Simulation summary

Task: estimate the r2SCAN result for an O atom (bonded to 4 In; 3.19 Å from the defect) at interstitial H (charge +1; as a hydroxyl; nearest metals In at 2.7 Å, Zn at 2.7 Å, Zn at 2.8 Å, In at 2.8 Å and In at 2.9 Å) in amorphous In-Ga-Zn oxide (In:Ga:Zn = 4:1:1) (remark: not checked against measurements; a learned potential made the glass; without the cell's charged background, about 0.2 eV higher per unit of positive charge; with the core hole its sign may differ).
Answer: initial-state O 1s core-level shift (CLS) from the mean O binding energy in the defect-free film 0.41 eV and defect-induced initial-state shift in the O 1s binding energy of the same atom 0.10 eV

Q: What does r2SCAN give for an O atom (bonded to 1 In and 2 Ga; 3.00 Å from the defect) at an O vacancy (charge 0; the missing O was bonded to 1 In and 2 Ga; nearest metals Ga at 1.5 Å, Ga at 1.6 Å, In at 2.3 Å, Zn at 2.9 Å and Zn at 2.9 Å) in amorphous 1:2:1 indium-gallium-zinc oxide (remark: not checked against measurements; a learned potential made the glass; with the core hole its sign may differ)?
A: The initial-state O 1s core-level shift (CLS) from the mean O binding energy in the defect-free film is -0.55 eV and the defect-induced initial-state shift in the O 1s binding energy of the same atom is -0.07 eV.

Task: estimate the r2SCAN result for an O atom (bonded to 1 In and 3 Zn; 3.53 Å from the defect) (the lower in shift of 2 such) at an O vacancy holding one H (charge +1; as H on metal; the missing O was bonded to 4 Zn; nearest metals Zn at 1.9 Å, Zn at 1.9 Å, Zn at 2.4 Å, Zn at 3.1 Å and Zn at 3.2 Å) in a-In-Zn-O (cation ratio In:Zn = 1:2) (remark: not checked against measurements; a learned potential made the glass; without the cell's charged background, about 0.2 eV higher per unit of positive charge; with the core hole its sign may differ).
Answer: initial-state O 1s core-level shift (CLS) from the mean O binding energy in the defect-free film -0.25 eV and defect-induced initial-state shift in the O 1s binding energy of the same atom 0.12 eV

Task: estimate the r2SCAN result for an O atom (neighbours Zn at 1.94 Å (which has 5 O), Ga at 1.96 Å (3 O), Zn at 2.02 Å (4 O), Zn at 2.13 Å (4 O); 2.02 Å from the defect) at an O vacancy holding one H (charge -1; as H on metal; the missing O was bonded to 1 Ga and 2 Zn; nearest metals Zn at 1.3 Å, Zn at 2.0 Å, Ga at 2.7 Å, Ga at 3.2 Å and Ga at 3.4 Å) in a-Ga-Zn-O (cation ratio Ga:Zn = 1:2) (remark: not checked against measurements; a learned potential made the glass; metals trap two of the electrons, and in HSE06 such forms are almost never as stable as charge +1; without the cell's charged background, about 0.2 eV higher per unit of positive charge; with the core hole its sign may differ).
Answer: initial-state O 1s core-level shift (CLS) from the mean O binding energy in the defect-free film -0.23 eV and defect-induced initial-state shift in the O 1s binding energy of the same atom -0.63 eV

Task: estimate the r2SCAN result for an O atom (bonded to 1 Ga and 3 Zn; 2.46 Å from the defect) at an O vacancy with one H 4.0 Å away (charge -1; as H on metal; the missing O was bonded to 2 Ga and 2 Zn; the metals nearest to the vacant site are Ga at 1.3 Å, Zn at 1.8 Å, Zn at 2.0 Å, Zn at 3.1 Å and Ga at 3.6 Å) in amorphous 1:3:6 indium-gallium-zinc oxide (remark: not checked against measurements; a learned potential made the glass; metals trap two of the electrons, and in HSE06 such forms are almost never as stable as charge +1; includes a lasting rearrangement of the glass; without the cell's charged background, about 0.2 eV higher per unit of positive charge; with the core hole its sign may differ).
Answer: initial-state O 1s core-level shift (CLS) from the mean O binding energy in the defect-free film -0.20 eV and defect-induced initial-state shift in the O 1s binding energy of the same atom -0.37 eV

Task: estimate the r2SCAN result for an O atom (bonded to 2 In and 1 Ga; 3.89 Å from the defect) at interstitial H (charge -1; as H on metal; nearest metals Ga at 1.7 Å, In at 2.2 Å, In at 2.8 Å, Ga at 2.9 Å and Ga at 3.1 Å) in a-In-Ga-O (cation ratio In:Ga = 2:1) (remark: not checked against measurements; a learned potential made the glass; the structure isn't a minimum in HSE06; usually not the lowest form at this charge; without the cell's charged background, about 0.2 eV higher per unit of positive charge; with the core hole its sign may differ).
Answer: initial-state O 1s core-level shift (CLS) from the mean O binding energy in the defect-free film -0.42 eV and defect-induced initial-state shift in the O 1s binding energy of the same atom 0.25 eV

Q: What does r2SCAN give for an O atom (bonded to 1 In, 1 Ga and 1 Zn; 2.79 Å from the defect) at an O vacancy holding one H (charge +1; as H on metal; the missing O was bonded to 3 In; nearest metals In at 2.0 Å, In at 2.1 Å, In at 2.4 Å, Ga at 3.1 Å and Zn at 3.3 Å) in amorphous 2:3:1 indium-gallium-zinc oxide (remark: not checked against measurements; a learned potential made the glass; without the cell's charged background, about 0.2 eV higher per unit of positive charge; with the core hole its sign may differ)?
A: The initial-state O 1s core-level shift (CLS) from the mean O binding energy in the defect-free film is -0.42 eV and the defect-induced initial-state shift in the O 1s binding energy of the same atom is 0.23 eV.

Q: What does r2SCAN give for an O atom (bonded to 1 In, 1 Ga and 1 Zn; 3.81 Å from the defect) at an O vacancy (charge +2; the missing O was bonded to 3 In; nearest metals In at 2.5 Å, In at 2.6 Å, In at 3.0 Å, Zn at 3.2 Å and Zn at 3.4 Å) in amorphous 3:1:2 indium-gallium-zinc oxide (remark: not checked against measurements; a learned potential made the glass; without the cell's charged background, about 0.2 eV higher per unit of positive charge; with the core hole its sign may differ)?
A: The initial-state O 1s core-level shift (CLS) from the mean O binding energy in the defect-free film is -0.25 eV and the defect-induced initial-state shift in the O 1s binding energy of the same atom is 0.04 eV.

Task: estimate the r2SCAN result for an O atom (bonded to 2 Ga and 1 Zn; 3.03 Å from the defect) at interstitial H (charge -1; as H on metal; nearest metals Zn at 1.6 Å, Zn at 1.6 Å, Ga at 2.7 Å, Ga at 3.0 Å and Ga at 3.4 Å) in amorphous Ga-Zn oxide (Ga:Zn = 1:1) (remark: not checked against measurements; a learned potential made the glass; usually not the lowest form at this charge; includes a lasting rearrangement of the glass; without the cell's charged background, about 0.2 eV higher per unit of positive charge; with the core hole its sign may differ).
Answer: initial-state O 1s core-level shift (CLS) from the mean O binding energy in the defect-free film -0.12 eV and defect-induced initial-state shift in the O 1s binding energy of the same atom 0.03 eV

Q: What does r2SCAN give for an O atom (bonded to 2 Ga; to 1 In and 2 Ga without the defect; 3.69 Å from the defect) at interstitial H (charge -1; as a hydroxyl; nearest metals Ga at 2.3 Å, In at 2.5 Å, Ga at 2.5 Å, In at 2.6 Å and In at 2.9 Å) in amorphous In-Ga-Zn oxide (In:Ga:Zn = 3:2:1) (remark: not checked against measurements; a learned potential made the glass; metals trap two of the electrons, and in HSE06 such forms are almost never as stable as charge +1; includes a lasting rearrangement of the glass; without the cell's charged background, about 0.2 eV higher per unit of positive charge; with the core hole its sign may differ)?
A: The initial-state O 1s core-level shift (CLS) from the mean O binding energy in the defect-free film is -1.13 eV and the defect-induced initial-state shift in the O 1s binding energy of the same atom is -1.09 eV.

Q: What does r2SCAN give for an O atom (bonded to 1 In and 2 Ga; 3.80 Å from the defect) at an O vacancy (charge +2; the missing O was bonded to 1 In and 2 Ga; nearest metals Ga at 2.2 Å, In at 2.3 Å, Ga at 2.7 Å, Ga at 2.9 Å and Ga at 3.3 Å) in amorphous In-Ga oxide (In:Ga = 1:5) (remark: not checked against measurements; a learned potential made the glass; without the cell's charged background, about 0.2 eV higher per unit of positive charge; with the core hole its sign may differ)?
A: The initial-state O 1s core-level shift (CLS) from the mean O binding energy in the defect-free film is -0.26 eV and the defect-induced initial-state shift in the O 1s binding energy of the same atom is 0.19 eV.

Task: estimate the r2SCAN result for an O atom (neighbours Ga at 1.88 Å (which has 5 O), Ga at 2.08 Å (5 O), In at 2.17 Å (5 O), In at 2.34 Å (5 O); 1.56 Å from the defect) at an O vacancy (charge +2; the missing O was bonded to 2 In and 1 Ga; nearest metals Ga at 2.0 Å, In at 2.1 Å, In at 2.5 Å, In at 3.0 Å and In at 3.2 Å) in a-In-Ga-O (cation ratio In:Ga = 1:2) (remark: not checked against measurements; a learned potential made the glass; without the cell's charged background, about 0.2 eV higher per unit of positive charge; with the core hole its sign may differ).
Answer: initial-state O 1s core-level shift (CLS) from the mean O binding energy in the defect-free film 0.83 eV and defect-induced initial-state shift in the O 1s binding energy of the same atom 0.79 eV

Task: estimate the r2SCAN result for an O atom (bonded to 1 Ga and 3 Zn; 3.26 Å from the defect) at an O vacancy with one H 3.6 Å away (charge -1; as H on metal; the missing O was bonded to 2 In and 1 Zn; the metals nearest to the vacant site are Zn at 1.4 Å, Ga at 1.5 Å, In at 2.4 Å, Zn at 2.9 Å and Zn at 3.5 Å) in InGaZnO$_4$ (amorphous, quench rate = 3 K/ps) (remark: not checked against measurements; a learned potential made the glass; metals trap two of the electrons, and in HSE06 such forms are almost never as stable as charge +1; without the cell's charged background, about 0.2 eV higher per unit of positive charge; with the core hole its sign may differ).
Answer: initial-state O 1s core-level shift (CLS) from the mean O binding energy in the defect-free film 0.03 eV and defect-induced initial-state shift in the O 1s binding energy of the same atom -0.17 eV

Task: estimate the r2SCAN result for an O atom (bonded to 1 In and 2 Ga; to 2 In and 2 Ga without the defect; 3.69 Å from the defect) at an O vacancy with one H 3.7 Å away (charge +1; as H on metal; the missing O was bonded to 3 In and 2 Zn; the metals nearest to the vacant site are Zn at 2.2 Å, In at 2.2 Å, In at 2.3 Å, In at 2.5 Å and Zn at 2.5 Å) in amorphous 2:1:3 indium-gallium-zinc oxide (remark: not checked against measurements; a learned potential made the glass; without the cell's charged background, about 0.2 eV higher per unit of positive charge; with the core hole its sign may differ).
Answer: initial-state O 1s core-level shift (CLS) from the mean O binding energy in the defect-free film 0.52 eV and defect-induced initial-state shift in the O 1s binding energy of the same atom -0.14 eV

Q: What does r2SCAN give for an O atom (neighbours Ga at 1.91 Å (which has 4 O), Zn at 2.06 Å (3 O), Ga at 2.08 Å (5 O), In at 2.16 Å (5 O); 2.48 Å from the defect) at interstitial H (charge -1; as H on metal; nearest metals Zn at 1.6 Å, Ga at 1.8 Å, Ga at 2.4 Å, Ga at 2.8 Å and Ga at 2.9 Å) in amorphous 1:4:1 indium-gallium-zinc oxide (remark: not checked against measurements; a learned potential made the glass; usually not the lowest form at this charge; includes a lasting rearrangement of the glass; without the cell's charged background, about 0.2 eV higher per unit of positive charge; with the core hole its sign may differ)?
A: The initial-state O 1s core-level shift (CLS) from the mean O binding energy in the defect-free film is 0.12 eV and the defect-induced initial-state shift in the O 1s binding energy of the same atom is -0.63 eV.

Q: What does r2SCAN give for an O atom (bonded to 3 Ga; 2.74 Å from the defect) at an O vacancy with one H 2.9 Å away (charge -1; as H on metal; the missing O was bonded to 3 Ga; the metals nearest to the vacant site are Ga at 1.3 Å, Ga at 1.6 Å, Ga at 2.6 Å, Ga at 3.5 Å and Ga at 3.5 Å) in glassy Ga$_2$O$_3$ (remark: not checked against measurements; a learned potential made the glass; metals trap two of the electrons; without the cell's charged background, about 0.2 eV higher per unit of positive charge; with the core hole its sign may differ)?
A: The initial-state O 1s core-level shift (CLS) from the mean O binding energy in the defect-free film is 0.19 eV and the defect-induced initial-state shift in the O 1s binding energy of the same atom is 0.48 eV.

Task: estimate the r2SCAN result for an O atom (neighbours Zn at 1.91 Å (which has 4 O), Zn at 1.92 Å (4 O), In at 2.09 Å (6 O)) in a-In-Zn-O (cation ratio In:Zn = 1:3) (sample 6, generated by quenching, no defect introduced) (remark: not checked against measurements; a learned potential made the glass).
Answer: initial-state O 1s core-level shift (CLS) from the mean O binding energy in the defect-free film -0.30 eV

Q: What does r2SCAN give for an O atom (bonded to 1 In and 3 Zn; 3.07 Å from the defect) (the higher in shift of 2 such) at an O vacancy (charge 0; the missing O was bonded to 4 Zn; nearest metals Zn at 1.5 Å, Zn at 1.6 Å, Zn at 1.7 Å, Zn at 2.9 Å and Zn at 3.2 Å) in amorphous 5:1:6 indium-gallium-zinc oxide (remark: not checked against measurements; a learned potential made the glass; with the core hole its sign may differ)?
A: The initial-state O 1s core-level shift (CLS) from the mean O binding energy in the defect-free film is 0.22 eV and the defect-induced initial-state shift in the O 1s binding energy of the same atom is 0.00 eV.

Task: estimate the r2SCAN result for an O atom (bonded to 2 Ga and 2 Zn; to 1 Ga and 2 Zn without the defect; 3.89 Å from the defect) at an O vacancy holding two H (charge +2; as one H on metal and a hydroxyl; the missing O was bonded to 3 Ga; nearest metals Ga at 1.6 Å, Ga at 2.6 Å, Ga at 3.0 Å, Ga at 3.3 Å and Ga at 3.3 Å) in a-Ga-Zn-O (cation ratio Ga:Zn = 5:1) (remark: not checked against measurements; a learned potential made the glass; without the cell's charged background, about 0.2 eV higher per unit of positive charge; with the core hole its sign may differ).
Answer: initial-state O 1s core-level shift (CLS) from the mean O binding energy in the defect-free film 0.12 eV and defect-induced initial-state shift in the O 1s binding energy of the same atom 0.78 eV

Q: What does r2SCAN give for an O atom (bonded to 2 In and 1 Ga; 3.60 Å from the defect) at an O vacancy (charge 0; the missing O was bonded to 3 In and 1 Ga; nearest metals In at 1.7 Å, Ga at 1.8 Å, In at 2.2 Å, In at 2.6 Å and Ga at 3.0 Å) in a-In-Ga-O (cation ratio In:Ga = 1:1) (remark: not checked against measurements; a learned potential made the glass; with the core hole its sign may differ)?
A: The initial-state O 1s core-level shift (CLS) from the mean O binding energy in the defect-free film is -0.42 eV and the defect-induced initial-state shift in the O 1s binding energy of the same atom is -0.18 eV.

Q: What does r2SCAN give for an O atom (bonded to 2 In and 2 Zn; to 1 In and 2 Zn without the defect; 3.58 Å from the defect) at interstitial H (charge -1; as H on metal; nearest metals In at 1.9 Å, In at 1.9 Å, In at 3.2 Å, In at 3.2 Å and In at 3.5 Å) in a-In-Zn-O (cation ratio In:Zn = 5:1) (remark: not checked against measurements; a learned potential made the glass; usually not the lowest form at this charge; includes a lasting rearrangement of the glass; without the cell's charged background, about 0.2 eV higher per unit of positive charge; with the core hole its sign may differ)?
A: The initial-state O 1s core-level shift (CLS) from the mean O binding energy in the defect-free film is 0.07 eV and the defect-induced initial-state shift in the O 1s binding energy of the same atom is 0.31 eV.

Task: estimate the r2SCAN result for an O atom (bonded to 1 Ga and 2 Zn; 3.37 Å from the defect) at interstitial H (charge +1; as a hydroxyl; nearest metals Ga at 2.3 Å, Ga at 2.4 Å, Ga at 2.6 Å, Zn at 2.6 Å and Zn at 3.0 Å) in a-Ga-Zn-O (cation ratio Ga:Zn = 2:1) (remark: not checked against measurements; a learned potential made the glass; without the cell's charged background, about 0.2 eV higher per unit of positive charge; with the core hole its sign may differ).
Answer: initial-state O 1s core-level shift (CLS) from the mean O binding energy in the defect-free film 0.17 eV and defect-induced initial-state shift in the O 1s binding energy of the same atom 0.24 eV

Q: What does r2SCAN give for an O atom (bonded to 4 In; 2.71 Å from the defect) at an O vacancy holding two H (charge 0; as two H on metals; the missing O was bonded to 4 In; nearest metals In at 2.1 Å, In at 2.3 Å, In at 2.4 Å, In at 2.8 Å and Zn at 3.7 Å) in amorphous In-Zn oxide (In:Zn = 2:1) (remark: not checked against measurements; a learned potential made the glass; with the core hole its sign may differ)?
A: The initial-state O 1s core-level shift (CLS) from the mean O binding energy in the defect-free film is 0.23 eV and the defect-induced initial-state shift in the O 1s binding energy of the same atom is -0.18 eV.

Q: What does r2SCAN give for an O atom (bonded to 4 Zn; 3.34 Å from the defect) at an O vacancy (charge +2; the missing O was bonded to 1 Ga and 3 Zn; nearest metals Zn at 1.8 Å, Zn at 2.1 Å, Zn at 2.3 Å, Ga at 2.5 Å and Zn at 3.2 Å) in amorphous Ga-Zn oxide (Ga:Zn = 1:5) (remark: not checked against measurements; a learned potential made the glass; without the cell's charged background, about 0.2 eV higher per unit of positive charge; with the core hole its sign may differ)?
A: The initial-state O 1s core-level shift (CLS) from the mean O binding energy in the defect-free film is 0.00 eV and the defect-induced initial-state shift in the O 1s binding energy of the same atom is -0.04 eV.